First-principles data

SiH2Cl2* scission to SiH2Cl* + Cl* on Si-terminated PtSi (011) (axis convention b < a < c) precovered by 15.8 Si nm⁻², cell cross-section 1.58 nm^2
functional: RPBE//rev-vdW-DF2
remark: not checked against measurements; the surface itself rearranges; the layer rearranges into a lower form than its reference; the search may have missed a lower arrangement of the layer
reaction energy with each species adsorbed separately: -1.07 eV

vitreous LaAlO3, reaction La-O + CH3OH → La-OCH3 + H-O of one molecule with one La-O bond, at one representative 2.64 Å La–O bond, attacked La coordinated by 7 O, leaving O by 2 Al and 1 La at 92° and 113° to that bond
functional: r2SCAN+rVV10
remark: this method missed its lab check on reaction energies; a learned potential made the glass; other bonds change too; the search is unsure in glasses with a metal; the attacked bond doesn't fully break
E(product) − E(empty glass) − E(free molecule): 2.05 eV

OH-covered SiO2 (0001) surface (α-quartz model) with 9.7 silanediol-type hydroxyls per nm², counted as OH, etch step (*O)2SiF(OH) + HF(g) + NH3(g) → (*O)SiF2(OH) + *OH + NH3(g) (HF breaking the Si-O back bond, with NH3 as the proton's relay), 1.44 nm^2 surface supercell
functional: ωB97M-V//r2SCAN+rVV10
remark: not checked against measurements
ΔEr from isolated reactants to desorbed products: -0.33 eV
energy change from the separated reactants to the products as adsorbed, desorption not included: -0.38 eV
product desorption energy: 0.05 eV

reaction Me-amd* + HI* → HMe-amd* + I* on Co(0001), HMe-amd: N,N'-dimethylacetamidine, Me-amd: N,N'-dimethylacetamidinate
functional: r2SCAN+rVV10//rev-vdW-DF2
remark: not checked against measurements
reaction energy with each species adsorbed separately: -1.78 eV